Computed values

bare NiSi(010), in the setting Pnma, whose b is the shortest axis, surface Ni atom (bonded to 4 Si, and to Mo of the adsorbate; 0.1 Å above the adsorbate-free surface's top heavy atom) beside reacted Mo(CO)6 (split into C5MoO5 (on Ni and Si) and CO (on Ni)), coverage 0.89 per nm² / PBEsol ΔSCF on r²SCAN+rVV10 geometries (remark: its lab check passed, but had no case like this; the thin slab distorts; the surface is metastable, as it has a lower form; other products may be lower) / core-level Ni 2p3/2 binding-energy shift (relative to the substrate's own line) -0.77 eV